Simulation summary

α-cristobalite SiO2(101) with 2.4 OSiMe3 and 2.4 OH per nm², band of the Hf-Cl stretch of Cl bonded to Hf (2 modes per cell) at the reacting site after the step O-H* + HfCl4 → O-HfCl3* + HCl, 1.6 nm² cell
functional: r2SCAN+rVV10
remark: one of several forms of this termination; the product may have lower forms
average length of the stretching bonds: 2.322 Å
Cartesian interatomic force constant along the bond: 14.5 eV/Å²

Sb diffusion along the Σ11 (113)[1-10] symmetric tilt grain boundary in fcc Ir
functional: DFT-r2SCAN
remark: this method missed its lab check
ΔE_seg (reference: most stable solute site in bulk Ir, negative = segregation favored): -0.63 eV